Calculated properties

According to r²SCAN, the (111) surface of Ru2NbIn in Fm-3m (ending in half a plane of Ru over Nb) has a WF of 3.95 eV. At the HSE06 level, the Al–H complex (Al_Si–Hᵢ) in alpha-quartz SiO₂ shows a net magnetic moment of the defect with charge +1 of 1 Bohr magnetons and a net magnetic moment of the defect with charge 0 of 0 Bohr magnetons.